Calculated properties

hybrid DFT (HSE06) gives B27 TiSi ((100) biaxial strain, ε = -0.8%) a near-Fermi-level density of states (DOS, window half-width ≈ 0.2 eV) of 0.179 states/eV per atom, a strain energy of 1.826 meV atom⁻¹ and an average in-plane stress (tensile positive) of -2.610 GPa.